Computed values

crystal	space group	method	density of states within about 0.4 eV of the Fermi level [states/eV per atom]
MoRh2Cu	I4/mmm, no. 139	LDA	0.649